formula  symmetry  case  theory  result
Ba2 O6 Sr1 W1  C2/m, #12  +1.5% isotropic strain within the (010) plane  HSE06 hybrid DFT  calculated minimum vertical band gap 4.427 eV; strain-induced change in total energy 3.849 meV/atom; average in-plane stress (σxx + σyy)/2 (tensile > 0) 2.735 GPa
Al3 Ga2 N3 P2  R3m, #160  -  SevenNet-0 (machine-learned potential)  incompressibility 85 GPa
Co2 Cu3 Ni1 Ru1  Amm2, #38  -  DFT (PBEsol)  a-axis length 3.543 Å; lattice constant b 3.547 Å; unit-cell edge length c 24.91 Å; ρ 9.935 g/cm3; mean nearest-neighbour distance 2.463 Å
Mg2Ni2Al  Immm  -  MACE-MPA-0 (machine-learned potential)  lowest optical-branch frequency at the BZ center (negative for an imaginary mode) 129.4 cm^-1